At the r2SCAN meta-GGA level, a Zn atom (neighbours O at 1.98, 2.03, 2.04 and 2.14 Å; H at 1.71 Å; nearest metal Ga at 2.84 Å; 1.71 Å from the defect) at interstitial H (charge -1; as H on metal; nearest metals Zn at 1.7 Å, Ga at 1.8 Å, Zn at 2.7 Å, Ga at 2.9 Å and Zn at 3.0 Å) in InGaZnO₄ (amorphous) (remark: such values missed their lab check; a learned potential made the glass; usually not the lowest form at this charge) shows a ⁶⁷Zn NMR quadrupolar coupling parameter C_Q of -13.9 MHz and an electric field gradient asymmetry parameter of 0.80.